At the PET-OMAD-S (machine-learned potential) level, Cd₂PtSSe₂ (space group P-3m1, no. 164) shows a volume of 20 Å3/atom.
According to PBEsol, Cd₂Be₃Se₅ (space group I-4m2, no. 119) has a volume of 21 Å3/atom.
According to r2SCAN, ScNbRuIn (space group P4mm, no. 99) (+1.6% uniaxial strain parallel to [100]) has a volume of 19 Å3/atom.
According to r2SCAN, In₂Ga₅PSb₆ (space group R3m, no. 160) has a volume of 29 Å3/atom.